[RPBE] diffusion of the Al self-interstitial along the coincidence interface of RuAl(110) with Ta-terminated WC-type TaN(0001), matched at 6:10 surface cells, rotated by 24.7°, TaN strained by 1.6% and -0.5% (remark: the same calculation in r2SCAN missed its lab check; an idealized interface; the defect's lowest form includes an antisite, and might come apart; a path might leave an antisite behind): migration barrier in the easiest direction minus the bulk's, plus the segregation energy = -0.53 eV